Calculated properties

Crystal & Space group & Theory & Computed least direct gap [eV] \\
\hline
CsCeS2 & R-3m & HSE06 & 2.83 \\